Calculated properties

the gas-phase reaction ZnEt2(NCMe) → ZnEt2 + MeCN (NCMe: acetonitrile) was studied in CCSD(T)//PBE0-D3(BJ) (remark: not checked against measurements; a ligand is only loosely held), where its bond-breaking enthalpy at 298 K equals 20.1 kJ/mol.

t-phase (P42/nmc) HfO2 with V dopants on 12.5% and compensating vacancies on 3.12% of the cation sublattice (stress-free, one quasi-random Hf27V4O64 cell) was studied in LDA (remark: not checked against measurements; the tetragonal cell is distorted, and is tetragonal only on average), where its shortest pseudocubic lattice parameter equals 4.988 Å, its length of the middle pseudocubic axis equals 4.992 Å and its long-axis lattice parameter of the pseudocubic cell equals 5.161 Å.

Hf0.5Zr0.5O2:Ce (Pca2₁, Ce on 3.12% of cation sites) (stress-free, one quasi-random Zr16Hf15CeO64 cell, uniform polarization reversal through the tetragonal structure) was studied in r²SCAN+rVV10, where its V/N_cation at the transition state equals 33.79 Å^3 and its theoretical VBM–CBM gap (at the transition state) equals 2.7 eV.

The vacancy-Ta pair (V_{Ru}–Ta_{Ru}) in Ru (ruthenium) (in the lowest form on its migration path) was studied in RPBE (remark: a rival form or path lies close; the same calculation in PBEsol missed its lab check), where its V_rel equals 0.0 Å^3.

Li at an interstitial site (Li_{i}) in GeSi3 (space group P-4m2) (an ordered alloy) was studied in DD-RSH-CAM (remark: a lower state may be missing; this method missed its lab check), where its maximum stable charge state equals 1 e and its lowest thermodynamically stable charge state equals 0.00 e.

Within harmonic transition-state theory on RPBE//rev-vdW-DF2, *SiClCH2CHCH2 → *CH2CHCH2 + *SiCl on the Si-terminated (111) facet of CoSi2 is found to have a log10 k_fwd (s⁻¹) at 200 °C of 4.4, a log10 k_fwd (s⁻¹) at 300 °C of 6.1, a log10 k_fwd (s⁻¹) at 400 °C of 7.3 and a log10 kb (s⁻¹ per site, unit coverages) at 300 °C of 4.5.

Within r²SCAN+rVV10//rev-vdW-DF2, the decomposition of chemisorbed or physisorbed AlHCl to surface-bound AlCl and H on Al/Ir-terminated IrAl(110) (remark: this method puts whole depositions too far uphill; a bond is so stretched that an adsorbate may be little more than its pieces) is found to have a reaction energy for separately adsorbed reactants and products of -0.10 eV.

An O atom (bonded to 3 Ga and 1 Zn; 3.28 Å from the defect) at an O vacancy holding one H (charge +1; as H on metal; the missing O was bonded to 2 In and 1 Zn; nearest metals In at 2.1 Å, In at 2.1 Å, Zn at 2.3 Å, Ga at 2.9 Å and Zn at 3.1 Å) in glassy InGaZnO4 was studied in HSE06 on r²SCAN geometries (remark: such values missed their lab check; a learned potential made the glass; the structure isn't a minimum in HSE06), where its NQCC C_Q for ¹⁷O equals 4.19 MHz.

Within r²SCAN+rVV10, a free-standing (211) slab of antipolar orthorhombic (Pbca) ZrO2 with 5 cation layers (indexed on a 10.1 × 5.3 × 5.1 Å cell, at +1.5% biaxial strain, bare) (remark: this method missed its lab check) is found to have an expansion (+) or contraction (−) of the 1–2 cation layer spacing relative to bulk (numbering starts at the outermost layer, both faces averaged) of 0.3 % and an expansion (+) or contraction (−) of the 2–3 cation layer spacing relative to bulk (numbering starts at the outermost layer, both faces averaged) of 0.2 %.

Within HSE06, O on N's site next to a vacancy of N in Si2N2O (space group Cmc21) (in its lowest form at each charge) (remark: its two charges lie on unlike sites or axes; not checked against measurements) is found to have a (−/2−) thermodynamic transition level above the valence band edge of 5.49 eV, a d(ET − EV)/dp, -1/-2 level of 18 meV/GPa and a d(EC − ET)/dp, -1/-2 level of 40 meV/GPa.

Si on P's site in zinc-blende GaP (space group F-43m) (charge -1, no free-carrier scattering, 1e20 defects/cm³) was studied in HSE06 (partly with r²SCAN force constants) + T-matrix and Boltzmann transport (remark: the same calculation in r2SCAN missed its lab check on dopants that give free carriers), where its lattice thermal conductivity κL at 300 K in the mass-only approximation for defect scattering equals 114 W m-1 K-1.

the dissociation of rearranged IrOCl4⁺ into IrCl4⁺ and O in the gas phase was studied in ωB97M-V//ωB97X-D3(BJ) (remark: not checked against measurements), where its dissociation energy at 0 K equals 2.26 eV.

Ir(CH2CHCH2)(CH2CHCH) on the (111) surface of iridium was studied in r²SCAN+rVV10//rev-vdW-DF2 (remark: the same calculation in rev-vdW-DF2 missed its lab check), where its ΔEf (vs. Ir(s), CH4(g), H2(g)) equals 5.07 eV.

Within r²SCAN, Hf0.5Zr0.5O2 + 3.12 at.% Ca (cation basis), orthorhombic Pbca, antipolar, with 1.56% of O sites empty to balance the dopant charge (clamped to the polar phase's (001) plane at +3% biaxial strain, in its own lowest orientation, one quasi-random Zr16Hf15CaO63 cell) (remark: not checked against measurements) is found to have a theoretical VBM–CBM gap (counting any defect levels) of 4.4 eV.

an added Cu atom in a-AlN (charge +1, mean over cells) was studied in PBEsol on r²SCAN geometries (remark: not checked against measurements; a learned potential made the glass; a lower path may be missing), where its overall barrier to travel 10 Å from the most stable position equals 2.50 eV.

Within r²SCAN, the vacancy-C pair (V_{Si}–C_{Si}) in quartz (silica) (space group P3221) (charge 0, C1 symmetry, local vibrational mode: the 4th highest of 5, in a phonon gap) (remark: may depend on the cell's size and k-points; may lie within the host's longitudinal optical band) is found to have a modal KE fraction (O neighbour, 1.39 Å from defect C) of 0.06, a modal KE fraction (O neighbour, 1.38 Å from defect C) of 0.06, a modal KE fraction (nearby Si, 2nd highest value of 3) of 0.04 and a modal KE fraction (nearby Si, 3rd highest value of 3) of 0.03.

single Ga atom on free-standing ML 1H-TaS2 with one empty S column was studied in r²SCAN+rVV10 on rev-vdW-DF2 geometries (remark: this method missed its lab check; noisy, as this method makes the sheet falsely magnetic), where its E_bind at the most favourable binding site, free-atom reference, positive when bound equals 3.04 eV, its saddle-point energy for permeation relative to the free atom equals -2.14 eV, its energy of the most strongly bound site measured from the adatom state on the pristine sheet equals 0.02 eV and its energy difference between the penetration transition state and an adatom on the pristine sheet, positive if the transition state is higher equals 0.93 eV.

the aqueous cleavage of the Si-N bond of Si(NH2)3-NHSi(CH3)3 (a cluster model of SiCN) by OH⁻ (3 further explicit waters, etchant at 1 mol/L, associative path) was studied in r²SCAN-D4/SMD//B3LYP-D4 (remark: this method missed its lab check), where its Gibbs free energy of the reactant complex relative to the separated reactants at 25 °C equals 21.4 kJ/mol, its Gibbs free energy of the first transition state (Si-O bond formation) relative to the separated reactants at 25 °C equals 69.5 kJ/mol, its ΔG of the first intermediate (adduct) vs. separated reactants at 25 °C equals 41.6 kJ/mol, its ΔG(separated reactants → TS2) at 25 °C (H transfer) equals 56.7 kJ/mol, its relative Gibbs energy of the adduct INT2 (25 °C, separated reactants as zero) equals 44.7 kJ/mol and its relative Gibbs energy of the post-reaction complex (25 °C, separated reactants as zero) equals -22.7 kJ/mol.

The reaction Ge-H* + SiMe3(NMe2) → Ge-SiMe3* + HNMe2 (SiMe3(NMe2) = (dimethylamino)trimethylsilane) on Si0.5Ge0.5(100)(2×1) at 1 ML H coverage (one H on each dimer atom) (1.22 nm² cell, gas at 10 Pa) was studied in transition-state theory on ωB97M-V//r²SCAN+rVV10 (remark: not checked against measurements; one random arrangement of the alloy), where its log10 k_des (k_des in s⁻¹) for the gaseous product at 250 °C equals 13.0.

Within PBE0-D3(BJ)//ωB97X-D3(BJ), the gas-phase dissociative electron attachment e⁻ + SnCl2I → SnClI⁻ + Cl (remark: not checked against measurements) is found to have a thermochemical threshold at 0 K of 0.28 eV.

the gas-phase dissociation SiH2(py) → SiH(py) + H (py: pyridine) was studied in r²SCAN-D4//ωB97X-D3(BJ) (remark: not checked against measurements), where its dissociation energy at 0 K equals 2.86 eV.

Co(CH3N(CH2)CH2CH2N(CH3)CH3)Cl2 adsorbed on Al/Co-terminated CoAl(110) was studied in rev-vdW-DF2, where its d(Co_ads–Al_surf), shortest equals 2.44 Å, its shortest adsorbate-surface Co-Co bond length equals 2.55 Å, its d(C_ads–Co_surf), shortest equals 2.03 Å, its d(H_ads–Co_surf), shortest equals 1.69 Å, its d(Cl_ads–Co_surf), shortest equals 2.29 Å and its d(Cl_ads–Al_surf), shortest equals 2.54 Å.

The reaction BuSH → SBu* + H* (by S-H scission; BuSH = butanethiol) on model of the native oxide film on cobalt, wurtzite CoO(0001) with bridging OH at a surface density of 5.7 nm⁻² (1.40 nm² cell) was studied in r²SCAN+rVV10 (remark: an unconfirmed saddle), where its dTS(H–O) of the bond formed in the reaction equals 2.55 Å, its dTS(S–Co) of the bond formed in the reaction equals 2.43 Å, its S–H separation at the saddle point for the bond that breaks equals 1.34 Å and its lower limit of the transition-state imaginary frequency equals 55 cm⁻¹.

The initial uptake of tricarbonyl(trimethylenemethane)ruthenium after the inhibitor 1-hexyne (100 Pa; a full layer wherever it stays) on clean TiN(100) slab versus an a-Si3N4 slab with mixed termination (4.3 NH2 + 4.3 NH per nm²) (precursor at 10 Pa) was studied in transition-state theory on rev-vdW-DF2//r²SCAN+rVV10 (no better than guessing on published processes) (remark: this method missed its lab check on sticking probabilities; first steps on ideal surfaces, not a film's selectivity; one patch of a glass that a learned potential made; the limits are for a further step that takes 1 s or no time; the slab has a lower form; this approach missed its lab check on selectivity; uptake on TiN(100) is rough), where its lower bound of log10 of the TiN(100)-to-Si3N4 uptake-rate ratio at 150 °C equals 3.8, its lower bound of log10 of the TiN(100)-to-Si3N4 uptake-rate ratio at 250 °C equals -24.8, its lower bound of log10 of the TiN(100)-to-Si3N4 uptake-rate ratio at 350 °C equals -1.6, its upper limit of log10 of the uptake rate on TiN(100) over that on Si3N4 at 150 °C equals 13.7, its upper limit of log10 of the uptake rate on TiN(100) over that on Si3N4 at 250 °C equals -16.8 and its upper limit of log10 of the uptake rate on TiN(100) over that on Si3N4 at 350 °C equals 9.7.